DFT results

A Ga atom (bonded to 4 O; 3.88 Å from the defect) at an O vacancy (charge +2; the missing O was bonded to 3 Ga; nearest metals Ga at 1.8 Å, Ga at 2.3 Å, Ga at 2.4 Å, Ga at 2.5 Å and In at 3.5 Å) in amorphous In-Ga oxide (In:Ga = 1:5) was studied in HSE06 on r2SCAN geometries (remark: such values missed their lab check; a learned potential made the glass), where its ⁷¹Ga quadrupole coupling constant (C_Q) equals 30.4 MHz.

Within r2SCAN meta-GGA, a Ga atom (bonded to 4 O; 3.50 Å from the defect) at an O vacancy (charge +2; the missing O was bonded to 1 Ga and 2 Zn; nearest metals Zn at 2.2 Å, Ga at 2.7 Å, Zn at 2.8 Å, Zn at 3.0 Å and Ga at 3.5 Å) in amorphous InGaZnO4 generated with a cooling rate of 3 K/ps (remark: such values missed their lab check; a learned potential made the glass; includes a lasting rearrangement of the glass) is found to have a ⁷¹Ga quadrupole coupling constant (C_Q) of 18.0 MHz and an electric field gradient asymmetry parameter of 0.34.

Within r2SCAN meta-GGA, a Ga atom (bonded to 4 O; 3.60 Å from the defect) at an O vacancy (charge 0; the missing O was bonded to 3 Ga; nearest metals Ga at 1.4 Å, Ga at 1.6 Å, Ga at 2.3 Å, Ga at 3.1 Å and Ga at 3.6 Å) in glassy Ga2O3 (remark: such values missed their lab check; a learned potential made the glass; the sign means little, as η is near 1) is found to have a ⁷¹Ga quadrupole coupling constant (C_Q) of 17.3 MHz and an electric field gradient asymmetry parameter of 0.96.

A Ga atom (bonded to 5 O; 3.76 Å from the defect) at an O vacancy (charge +2; the missing O was bonded to 2 Ga and 1 Zn; nearest metals Ga at 1.6 Å, Ga at 2.4 Å, Zn at 2.8 Å, Ga at 3.4 Å and Ga at 3.6 Å) in amorphous Ga-Zn-O with Ga:Zn = 5:1 was studied in LAK on r2SCAN geometries (remark: such values missed their lab check; a learned potential made the glass; the sign means little, as η is near 1), where its ⁷¹Ga quadrupole coupling constant (C_Q) equals -13.8 MHz.

Within LAK on r2SCAN geometries, a Ga atom (bonded to 5 O; to 4 O without the defect; 3.44 Å from the defect) at an O vacancy holding one H (charge +1; as H on metal; the missing O was bonded to 3 Ga; nearest metals Ga at 1.8 Å, Ga at 1.8 Å, Ga at 3.3 Å, Ga at 3.4 Å and Ga at 3.4 Å) in amorphous mixed oxide of indium, gallium and zinc in the atomic proportions 1:3:2 (remark: such values missed their lab check; a learned potential made the glass) is found to have a ⁷¹Ga quadrupole coupling constant (C_Q) of -22.9 MHz.

Within LAK on r2SCAN geometries, a Ga atom (bonded to 4 O at 1.83 to 1.88 Å) (the higher in coupling of 2 such) in amorphous In-Ga-O with In:Ga = 1:1 (pristine structure from quench run 6) (remark: such values missed their lab check; a learned potential made the glass) is found to have a ⁷¹Ga quadrupole coupling constant (C_Q) of 26.2 MHz.

Within LAK on r2SCAN geometries, a Ga atom (bonded to 5 O; 2.57 Å from the defect) at an O vacancy (charge +2; the missing O was bonded to 2 In and 2 Ga; nearest metals Ga at 2.4 Å, In at 2.5 Å, Ga at 2.6 Å, In at 2.9 Å and In at 3.6 Å) in amorphous mixed oxide of indium, gallium and zinc in the atomic proportions 2:3:1 (remark: such values missed their lab check; a learned potential made the glass) is found to have a ⁷¹Ga quadrupole coupling constant (C_Q) of 23.1 MHz.

Within r2SCAN meta-GGA, a Ga atom (bonded to 4 O; 2.84 Å from the defect) at interstitial H (charge -1; as H on metal; nearest metals Ga at 1.5 Å, Ga at 1.9 Å, Ga at 2.8 Å, In at 3.0 Å and Ga at 3.1 Å) in amorphous In-Ga-O with In:Ga = 1:2 (remark: such values missed their lab check; a learned potential made the glass; usually not the lowest form at this charge) is found to have a ⁷¹Ga quadrupole coupling constant (C_Q) of 15.9 MHz and an electric field gradient asymmetry parameter of 0.65.

A Ga atom (bonded to 4 O; 2.76 Å from the defect) at an O vacancy holding one H (charge +1; as H on metal; the missing O was bonded to 1 Ga and 3 Zn; nearest metals Ga at 1.9 Å, Zn at 2.1 Å, Zn at 2.7 Å, Ga at 2.8 Å and Zn at 3.1 Å) in amorphous Ga-Zn-O with Ga:Zn = 1:1 was studied in HSE06 on r2SCAN geometries (remark: such values missed their lab check; a learned potential made the glass), where its ⁷¹Ga quadrupole coupling constant (C_Q) equals 21.1 MHz.

A Ga atom (bonded to 4 O; 3.07 Å from the defect) at an O vacancy holding one H (charge +1; as H on metal; the missing O was bonded to 1 In, 1 Ga and 1 Zn; nearest metals Ga at 1.8 Å, In at 2.1 Å, Zn at 2.3 Å, Ga at 3.1 Å and In at 3.7 Å) in amorphous mixed oxide of indium, gallium and zinc in the atomic proportions 3:2:1 was studied in r2SCAN meta-GGA (remark: such values missed their lab check; a learned potential made the glass), where its ⁷¹Ga quadrupole coupling constant (C_Q) equals -20.9 MHz and its electric field gradient asymmetry parameter equals 0.67.

A Ga atom (bonded to 4 O; 3.74 Å from the defect) at an O vacancy (charge 0; the missing O was bonded to 3 In and 1 Ga; nearest metals In at 1.8 Å, In at 2.0 Å, Ga at 2.1 Å, In at 2.7 Å and Ga at 3.7 Å) in amorphous In-Ga-O with In:Ga = 3:1 was studied in r2SCAN meta-GGA (remark: such values missed their lab check; a learned potential made the glass; it may ionize in a larger cell), where its ⁷¹Ga quadrupole coupling constant (C_Q) equals 22.5 MHz and its electric field gradient asymmetry parameter equals 0.88.

A Ga atom (bonded to 5 O; 3.33 Å from the defect) at an O vacancy holding two H (charge 0; as two H on metals; the missing O was bonded to 3 Ga and 1 Zn; nearest metals Ga at 1.7 Å, Ga at 2.0 Å, Ga at 2.4 Å, Zn at 2.7 Å and Ga at 3.5 Å) in amorphous mixed oxide of indium, gallium and zinc in the atomic proportions 1:4:1 was studied in r2SCAN meta-GGA (remark: such values missed their lab check; a learned potential made the glass), where its ⁷¹Ga quadrupole coupling constant (C_Q) equals -20.1 MHz and its electric field gradient asymmetry parameter equals 0.82.